Simulation summary

Q: What does r2SCAN+rVV10 give for BaTa2O6 (P-31m)?
A: The shear modulus is 40 GPa and the Young's modulus E is 107 GPa.

Task: estimate the r2SCAN meta-GGA result for Y4SiSe3 (I4/mmm).
Answer: shear modulus 51 GPa and Young's modulus E 125 GPa

Q: What does r2SCAN meta-GGA give for Zr5N4 (P-3m1)?
A: The shear modulus is 109 GPa and the Young's modulus E is 281 GPa.

Q: What does r2SCAN meta-GGA give for Sr₂BeO₃ (Cmce, no. 64)?
A: The shear modulus is 56 GPa and the Young's modulus E is 144 GPa.

Task: estimate the r2SCAN+U result for MgMnTi(PO₄)₃ (Cc, no. 9).
Answer: shear modulus 47 GPa and Young's modulus E 127 GPa

Q: What does r2SCAN meta-GGA give for Ti₄CuO₂ (Cmcm, no. 63)?
A: The shear modulus is 96 GPa and the Young's modulus E is 247 GPa.

Task: estimate the r2SCAN+rVV10 result for NdMg₅Sb₄ (P3̄m1, no. 164).
Answer: shear modulus 21 GPa and Young's modulus E 55 GPa

Q: What does r2SCAN+U give for Li₂Cu₅Si₄O₁₄ (P1̄, no. 2)?
A: The shear modulus is 53 GPa and the Young's modulus E is 131 GPa.

Task: estimate the r2SCAN meta-GGA result for BeHf₆N₄ (Cmcm, no. 63).
Answer: shear modulus 132 GPa and Young's modulus E 328 GPa

Q: What does r2SCAN+rVV10 give for Be₅Te₃Se₂ (I4̄m2, no. 119)?
A: The shear modulus is 47 GPa and the Young's modulus E is 115 GPa.

Task: estimate the r2SCAN meta-GGA result for Mn₆N (C2/m, no. 12).
Answer: shear modulus 69 GPa and Young's modulus E 162 GPa

Task: estimate the r2SCAN meta-GGA result for Y₃Ni₆Sn₅ (Immm, no. 71).
Answer: shear modulus 49 GPa and Young's modulus E 128 GPa

Task: estimate the r2SCAN+rVV10 result for C₅H₄O₃N₂S₂ (P1̄, no. 2).
Answer: shear modulus 10 GPa and Young's modulus E 27 GPa

Q: What does r2SCAN meta-GGA give for Sc₅Si₄ (Pnma, no. 62)?
A: The shear modulus is 58 GPa and the Young's modulus E is 143 GPa.

Task: estimate the r2SCAN+U result for Zr₂MoO₆ (P1̄, no. 2).
Answer: shear modulus 107 GPa and Young's modulus E 279 GPa

Q: What does r2SCAN meta-GGA give for Ho₅GaS₄ (I4/m, no. 87)?
A: The shear modulus is 59 GPa and the Young's modulus E is 145 GPa.

Q: What does DFT (PBEsol) give for Ca₈Ge₇AsO₂₄ (P1̄, no. 2)?
A: The shear modulus is 102 GPa and the Young's modulus E is 258 GPa.

Q: What does r2SCAN meta-GGA give for Mo₅C₂ (C2/c, no. 15)?
A: The shear modulus is 126 GPa and the Young's modulus E is 332 GPa.

Q: What does r2SCAN+rVV10 give for Mg2Si2AsP3 (C2)?
A: The shear modulus is 35 GPa and the Young's modulus E is 92 GPa.

Q: What does r2SCAN+rVV10 give for LiSbBr₄ (P2/m, no. 10)?
A: The shear modulus is 9 GPa and the Young's modulus E is 22 GPa.

Task: estimate the r2SCAN meta-GGA result for YRh₅ (P6/mmm, no. 191).
Answer: shear modulus 81 GPa and Young's modulus E 214 GPa

Task: estimate the r2SCAN meta-GGA result for CaPd₅ (P6/mmm, no. 191).
Answer: shear modulus 53 GPa and Young's modulus E 139 GPa

Q: What does r2SCAN meta-GGA give for Al₁₅Sn₈MoO₃₂ (P1, no. 1)?
A: The shear modulus is 33 GPa and the Young's modulus E is 85 GPa.

Q: What does r2SCAN meta-GGA give for KU₂O₆ (Fm3̄m, no. 225)?
A: The shear modulus is 64 GPa and the Young's modulus E is 165 GPa.